Computed values

[CAM-B3LYP] tetragonal Ba₂NaAuO₄ (P4/mmm, tetragonal) (remark: without LO-TO splitting): ω_max(Γ) = 630 cm-1
[r2SCAN] tetragonal SrMoF₆ (I4/m, tetragonal): largest local spin magnetic moment μ_spin = 1.277 μ_B
[PBEsol] Sc3Ru2Ga (P4/mmm): average DOS within approximately ±0.4 eV of the Fermi level = 0.484 states/eV per atom
[PBEsol] tetragonal Mn₂InGe (P4/mmm, tetragonal): bulk modulus B = 131 GPa
[mBEEF] tetragonal Cs₄Sr₄P₂BiAs (I4mm, tetragonal): volume per atom = 43.2 A^3/atom
[r²SCAN-L] CoAlSi (P21/m) (remark: doubtful: it includes the strain energy of another functional's geometry): formation enthalpy = -0.37 eV per atom
[MACE-MPA-0+D3(BJ) (machine-learned potential)] trigonal ordered Sn₀.₅Ge₀.₅ (P3m1, trigonal), biaxially strained by +1.5% in the (112̄0) plane, cell otherwise fixed: strain energy = 5.179 meV/atom, average in-plane stress (σ_xx + σ_yy)/2 (tensile > 0) = 1.865 GPa
[mBEEF] cubic CaLaAg₂ (Fm3̄m, cubic): formation enthalpy = -0.38 eV per atom
[PET-MAD-S 1.6 (machine-learned potential)] tetragonal Rb₂GaF₅ (P4/mmm, tetragonal) (remark: without LO-TO splitting): ω_max(Γ) = 516 cm-1
[PBEsol] tetragonal BaPt₂Zn₄ (I4/mmm, tetragonal): lowest ω_opt(Γ) (< 0 if imaginary) = 69.65 cm-1, basal-plane ρ_e-ph at 300 K = 21.27 micro-ohm cm, phonon resistivity ρ_ph parallel to c at T = 300 K = 34.51 micro-ohm cm, λ_e-ph = 0.532, electron MFP at 300 K = 5.780 nm
[r2SCAN] tetragonal TaNb₂C₂ (P4/mbm, tetragonal): crystal density = 10.70 g/cc, average nearest-neighbor distance = 2.305 Å, lattice constant a = 6.175 Å, cell parameter along the c axis = 3.180 Å, average distance from Nb to its 4 nearest neighbors = 2.393 Å, average distance from Ta to its 4 nearest neighbors = 2.337 Å
[TASK] monoclinic HfH₂Se₂ (C2/m, monoclinic): theoretical band-gap energy = 1.52 eV